Rb2ZnSnTe4 (I-42m), -1% uniaxial strain along [001]; SevenNet-l3i5 (machine-learned potential); volume 37.0 A^3/atom
IrPtBaGe2 (I-4m2, tetragonal); optB88-vdW; volume 22.1 A^3/atom